{"compound": "Ca8RhAu2", "space_group": "C2/m", "method": "r²SCAN", "unscreened Drude plasma energy [eV]": 2.90, "smallest eigenvalue of the unscreened plasma frequency tensor [eV]": 2.61, "lowest plasmon energy [eV]": 10.16, "plasmonic FOM (−Re ε/Im ε) at 633 nm": 0.54, "absorptance averaged over the solar spectrum in the opaque limit [%]": 39, "luminous transmittance of a 10 nm thick film [%]": 43}
{"compound": "tetragonal ZrNb2Al2", "space_group": "No. 127", "method": "r²SCAN", "unscreened Drude plasma energy [eV]": 4.11, "smallest eigenvalue of the unscreened plasma frequency tensor [eV]": 2.84, "lowest plasmon energy [eV]": 17.64, "absorptance averaged over the solar spectrum in the opaque limit [%]": 47, "luminous transmittance of a 10 nm thick film [%]": 25, "width of the photon-energy range with hyperbolic dispersion [eV]": 0.00}
{"compound": "MgRuCuGa", "space_group": "F-43m", "method": "r²SCAN", "unscreened Drude plasma energy [eV]": 5.81, "lowest plasmon energy [eV]": 17.55, "plasmonic FOM (−Re ε/Im ε) at 633 nm": 0.40, "absorptance averaged over the solar spectrum in the opaque limit [%]": 39, "luminous transmittance of a 10 nm thick film [%]": 37, "average interband contribution to Im(ε) in the 800–2500 nm range": 24}
{"compound": "monoclinic Au2ZnSn2", "space_group": "No. 11", "method": "r²SCAN", "unscreened Drude plasma energy [eV]": 6.71, "smallest eigenvalue of the unscreened plasma frequency tensor [eV]": 5.94, "lowest plasmon energy [eV]": 11.80, "plasmonic FOM (−Re ε/Im ε) at 633 nm": 1.4, "absorptance averaged over the solar spectrum in the opaque limit [%]": 19, "luminous transmittance of a 10 nm thick film [%]": 20}
{"compound": "tetragonal CoMn3N4", "space_group": "No. 121", "method": "r²SCAN", "unscreened Drude plasma energy [eV]": 2.55, "smallest eigenvalue of the unscreened plasma frequency tensor [eV]": 2.44, "lowest plasmon energy [eV]": 9.82, "absorptance averaged over the solar spectrum in the opaque limit [%]": 47, "luminous transmittance of a 10 nm thick film [%]": 29, "width of the photon-energy range with hyperbolic dispersion [eV]": 0.00}
{"compound": "hexagonal Y2Fe3Ir", "space_group": "No. 194", "method": "r²SCAN", "unscreened Drude plasma energy [eV]": 2.42, "smallest eigenvalue of the unscreened plasma frequency tensor [eV]": 2.07, "lowest plasmon energy [eV]": 15.01, "plasmonic FOM (−Re ε/Im ε) at 633 nm": 0.18, "absorptance averaged over the solar spectrum in the opaque limit [%]": 42, "luminous transmittance of a 10 nm thick film [%]": 26}
{"compound": "orthorhombic CaOs4Si2", "space_group": "No. 65", "method": "r²SCAN", "unscreened Drude plasma energy [eV]": 2.29, "smallest eigenvalue of the unscreened plasma frequency tensor [eV]": 1.08, "lowest plasmon energy [eV]": 19.80, "absorptance averaged over the solar spectrum in the opaque limit [%]": 48, "luminous transmittance of a 10 nm thick film [%]": 16, "width of the photon-energy range with hyperbolic dispersion [eV]": 0.17}
{"compound": "monoclinic CuNiSe4", "space_group": "No. 12", "method": "r²SCAN", "unscreened Drude plasma energy [eV]": 4.68, "smallest eigenvalue of the unscreened plasma frequency tensor [eV]": 3.56, "lowest plasmon energy [eV]": 20.50, "plasmonic FOM (−Re ε/Im ε) at 633 nm": 0.77, "absorptance averaged over the solar spectrum in the opaque limit [%]": 31, "luminous transmittance of a 10 nm thick film [%]": 24}